Zr6RuIn (R-3), (10-10) surface, 4.7 Å film / DFT (PBEsol) / work function: 3.62 eV
Cd1 Rh1 Y1 Zn3 (R3m) / SOGGA / shear modulus (Hill average): 60.64 GPa / Young's modulus (Hill average): 154.2 GPa / highest zone-centre vibration of the computed cell: 304.6 cm⁻¹ / energy of mixing from YRhZn4 and YRhCd4 in the F-43m structure: 32.34 meV/atom / Poisson's ratio (Hill average): 0.271 / longitudinal speed of sound in a polycrystal: 4.751 km/s
Al4 Ni3 Ru2 Ti1, (110)-oriented slab, about 8 Å thick / HSE12s / calculated band gap: 0.00 eV
Ge2 Se1 Te1 (P4/mmm) / hybrid DFT (HSE06) (remark: doubtful: it includes the strain energy of another functional's geometry) / energy of mixing from GeTe and GeSe in the Fm-3m structure: 21.04 meV/atom
Hf2 Se6 Sn1 (P-31m), free-standing 2D crystal, 4 layers / rVV10 / cleavage energy: 0.39 J/m²
Ag3 As1 S4 (Pmn21), rhenium incorporated on the arsenic sublattice, 1 in 4 / DFT (r2SCAN) / net spin moment of the cell: 2 μB
Pt3 Rh2 (I4/mmm) / DFT (r2SCAN) / volume: 14.7 Å³ per atom
Nb1 Sb1 Ta2 (P42/mmc) / DFT (r2SCAN) / density of states within about 0.4 eV of the Fermi level: 0.524 states/eV per atom
Cu2 Ge1 Te3 (Cm), tin incorporated on the germanium sublattice, 1 in 5 / DFT (PBEsol) / density of states within about 0.4 eV of the Fermi level: 0.237 states/eV per atom
Br3 Ca1 In1, (010)-oriented slab, about 14 Å thick, with Tl for the outermost In / HISS+SOC / calculated band gap: 3.27 eV
Au1 Sb1 Sn1 (P213), (001) slab, 13.3 Å film / DFT (r2SCAN) / work function: 4.42 eV
Co1 Ni2 Pd1 (I-4m2), (100) slab, 3.6 Å film / rMS-RPBEl / density of states within about 0.2 eV of the Fermi level: 1.176 states/eV per atom / spin polarisation near the Fermi level: -70.36 % / largest spin moment on one atom: 2.072 μB